harmonic transition-state theory on RPBE//rev-vdW-DF2 gives the splitting of surface-bound MoBr into adsorbed molybdenum and bromine atoms on Si-terminated Mo5Si3(110) (remark: the barrier may be too low, as DFT didn't follow the whole path) a log₁₀ of the forward rate constant k_f (s⁻¹) at 200 °C of 0.7, a log₁₀ of the forward rate constant k_f (s⁻¹) at 300 °C of 2.9, a log₁₀ of the forward rate constant k_f (s⁻¹) at 400 °C of 4.3 and a lg(k_rev/s⁻¹) at 300 °C, site-normalised, unit coverages of 6.6.
DFT-r2SCAN gives a Ga atom (bonded to 5 O; 3.89 Å from the defect) at an O vacancy holding one H (charge +1; as H on metal; the missing O was bonded to 3 Ga; nearest metals Ga at 1.9 Å, Ga at 2.3 Å, Ga at 2.3 Å, Zn at 2.5 Å and Ga at 3.4 Å) in amorphous indium gallium zinc oxide with an atomic ratio of In:Ga:Zn = 1:2:1 (remark: such values missed their lab check; a learned potential made the glass; the sign means little, as η is near 1) a C_Q(⁷¹Ga) of -14.6 MHz and an asymmetry parameter of the nuclear quadrupole interaction of 0.91.